Simulation summary

YLu$_3$S$_8$ (P1) by r2SCAN → shear sound speed (polycrystalline) 2.577 km/s, Debye temperature from elastic constants 306.1 K